DFT results

r2SCAN+rVV10 predicts that ScGe2SbTe5 [P3m1] has a hole effective mass mh* harmonically averaged over directions of 0.127 m₀.
SevenNet-l3i5 (machine-learned potential) predicts that IrRhSi2 [P21/m] has a cell volume per atom of 14.2 Å³/atom.
PBEsol gives ErRhIn5 [P4/mmm] a magnetization M of 0.34 μB/atom.
r2SCAN+rVV10 predicts that MoTi3S4Se4 [P3m1] (fixed MoSn3S4Se4 cell) has a density of states within about 0.4 eV of the Fermi energy of 0.447 states/eV per atom.
HISS+SOC predicts that InAsS4 [I-4] (remark: without LO-TO splitting) has a highest optical phonon frequency at Γ of 445 1/cm.
HSE03 predicts that tin diselenide [R-3m] has a calculated electronic band gap of 0.97 eV. In experiments on SnSe2 (P-3m1), the band gap is 1.02 eV.
HSE06 gives USnS [P4/nmm] (remark: doubtful: the cells may be in different spin or electronic states, so their differences needn't come from the stated change) a density of states within about 0.2 eV of the Fermi energy of 0.397 states/eV per atom, a spin polarisation near the Fermi level of 22.50 % and a maximum local spin moment of 2.591 μ_B.
HSE06 gives ordered LiIn0.5Ga0.5Se2 [I-42m] (remark: doubtful: it relaxed to a cell whose proportions differ from the given one's by over 8%) a calculated lowest direct bandgap of 2.266 eV and a hole effective mass mh* harmonically averaged over directions of 0.658 m₀.